compound, symmetry, case, theory, remark, result
SiSTe, P21/c, -, rev-vdW-DF2, -, theoretical electronic band gap 1.69 eV
BaSrCaAg3O6, Cm, -, LDA, doubtful: it includes the strain energy of another functional's geometry, "energy of mixing ΔE_mix (reference states: BaSr2Ag3O6 and BaCa2Ag3O6, both in space group C2/m) 0.994 meV atom⁻¹"
In5GaAl2As8, Amm2, -, HSE06, -, theoretical electronic band gap 0.95 eV
InAu2Bi, Pmmn, -, PBEsol, -, density of states within about 0.4 eV of the Fermi energy 0.384 states/eV per atom
HfPt7, I4/mmm, "(100) surface, 9.9 Å film", r²SCAN+SOC, doubtful: it includes the strain energy of another functional's geometry, specific surface energy 2.20 J/m^2
chalcopyrite AgAlS2, -, "Ta(Ag) defect, 1/10 substitution", PET-OMat-S (machine-learned potential), -, substitutional energy 3.17 eV
Sc4PtIn3, P4/mmm, "neutral Sc vacancy (12-fold site), 32-atom cell", r2SCAN, -, density of states within about 0.4 eV of the Fermi energy 0.719 states/eV per atom
Hf2TiNbSi8, C222, "Ta substituting for Hf, 1 in 8", r2SCAN, -, density of states within about 0.4 eV of the Fermi energy 0.246 states/eV per atom
K2OsBr6, C2/m, "(001) surface, 11.9 Å film", r2SCAN, -, specific surface energy 0.08 J/m^2
Pd6InBi2 (10-10) surface, P-62m, 6.5 Å slab, PBEsol, -, work function 4.43 eV
K2CoS2, Ibam, "Sr substituting for K, 1 in 12", HSE06, not the ground state, substitutional energy -0.69 eV
UCuPO, P4/nmm, "(100) surface, 3.7 Å film", HSE06, doubtful, electron affinity 3.45 eV
Mg2GeSi2O8 (001) surface, C2/m, 7.6 Å slab, optB88-vdW, -, electron affinity 4.72 eV
In8As2PSb5, Cm, -, N12, -, ΔEf -0.06 eV/atom
C15 ZrMo2, Fd-3m, "W(Mo) defect, 25% W doping", r2SCAN, -, density of states within about 0.4 eV of the Fermi energy 0.536 states/eV per atom
TiGeTe6, C2/m, -, r²SCAN+D3(BJ), -, mean interlayer distance 6.886 Å
SiS2 (110) surface, Pna21, 13.9 Å slab, PBEsol, -, specific surface energy 0.58 J/m^2
Co4Pt5Zn (110) surface, P4/mmm, 5.7 Å slab, WC, -, magnetic moment per atom 0.98 μB per atom
SrRuIrGa2, I-4m2, "neutral Ir(Ga) defect, 25-atom cell, chemical potentials of the pure elements", PET-OMat-S (machine-learned potential), -, formation energy 1.16 eV
AuAl, P63/mcm, "(0001) surface, 7.1 Å film", HSE06, -, work function 4.62 eV
Y2WO6, P42/mnm, "Ca(Y) defect, 1/8 substitution", PBEsol, doubtful, substitutional energy 3.55 eV
Ca2IrB, R3m, "Ga(B) defect, 1/13 substitution", HSE06, doubtful, substitutional energy -0.98 eV
TiIr2Ga, P4/mmm, "Al(Ga) defect, 1/8 substitution", r2SCAN, -, substitutional energy -0.91 eV
Ga2AlB2P5, Cm, -, MS1, doubtful: it includes the strain energy of another functional's geometry, ΔEf -0.37 eV/atom
Au3In3Sn, R-3, "(10-11) surface, 13.1 Å film", MVS, doubtful, density of states within about 0.2 eV of the Fermi energy 0.364 states/eV per atom
LiMgBN2 (100) surface, I-4m2, 3.8 Å slab, revTPSS, -, theoretical electronic band gap 2.77 eV
V2CuGa, P21/m, -, MACE-MPA-0 (machine-learned potential), -, volume per atom 13.3 Å³/atom
chalcopyrite ZnSiSb2, -, -, PET-OMAD-S (machine-learned potential), -, volume per atom 27.1 Å³/atom
cherepanovite (RhAs), -, "(100) surface, 14.1 Å slab", r2SCAN, -, density of states within about 0.2 eV of the Fermi energy 0.540 states/eV per atom
YSc2ZrSb2, I4mm, -, PBEsol, without LO-TO splitting, highest-frequency Γ mode without LO–TO splitting 262 cm⁻¹
InGa5Te3Se3, Cm, "2D slab, 2L", LDA, doubtful, electron affinity 3.80 eV
BaScCuTe3 (001) surface, P21/m, 9.2 Å slab, r2SCAN, -, specific surface energy 0.31 J/m^2